DFT results

| Compound | Symmetry | System | Functional | Remark | Result |
|---|---|---|---|---|---|
| rhombohedral Co1 Ir1 | R-3m, #166 | at the lattice parameters of CoFe | PBEsol | - | mean nearest-neighbour (NN) spacing 2.472 angstrom; mean distance between the iridium site and the 12 closest atoms 2.476 angstrom |
| CdZn4S4Se | R3m | +2.25% shear strain between [1-100] and [0001] | PBE | - | mean nearest-neighbour (NN) spacing 2.395 angstrom; distance from zinc to the closest atom in its first coordination shell 2.357 angstrom; maximum first-shell Zn–neighbour separation r_max 2.473 angstrom |
| HfO2 | P42/mnm | on the lattice of RuO2 | PBEsol | - | mean nearest-neighbour (NN) spacing 1.927 angstrom; mean distance between the hafnium site and the 6 closest atoms 1.957 angstrom |
| orthorhombic Ba2 Bi1 O6 Ta1 | Amm2, #38 | at the lattice parameters of Pb2BiTaO6 | r2SCAN | - | mean nearest-neighbour (NN) spacing 2.137 angstrom; mean distance between the barium site and the 3 closest atoms 2.760 angstrom |
| hexagonal Fe4 Mn1 V1 | P-6m2, #187 | at the lattice parameters of NbMnFe4 | PBE | doubtful | mean nearest-neighbour (NN) spacing 2.480 angstrom; mean distance between the vanadium site and the 16 closest atoms 2.823 angstrom |
| hexagonal In1 Pb1 Si1 | P63/mmc, #194 | at the lattice parameters of LiPbSi | r2SCAN | - | mean nearest-neighbour (NN) spacing 2.903 angstrom; mean distance between the indium site and the 14 closest atoms 3.193 angstrom |
| fluorite-type NiSi2 | - | ε_biax = +2% in the (001) plane, all other strains zero | PBEsol | - | mean nearest-neighbour (NN) spacing 2.369 angstrom; distance from silicon to the closest atom in its first coordination shell 2.369 angstrom; maximum first-shell Si–neighbour separation r_max 2.369 angstrom |
| orthorhombic Ge1 Pt2 Si1 | Pmn21, #31 | under +2.4% shear between [001] and [100] | PBEsol | - | mean nearest-neighbour (NN) spacing 2.461 angstrom; distance from platinum to the closest atom in its first coordination shell 2.424 angstrom; maximum first-shell Pt–neighbour separation r_max 3.054 angstrom |